DFT results

| Crystal | Space group | Functional | Remark | Mixing enthalpy with respect to P-3m1 MgYRh2Sn2 and P-3m1 MgYRh2Si2 [meV atom⁻¹] |
|---|---|---|---|---|
| MgYRh2SnSi | C2/m | hybrid DFT (HSE06) | doubtful: it includes the strain energy of another functional's geometry | -18.03 |